threefold-coordinated oxygen vacancy adjacent to Al in polar HfO₂ at Δμ(O) = −3 eV; r2SCAN (Freysoldt) (remark: Fermi level 2 eV below the conduction edge); E_form: 3.28 eV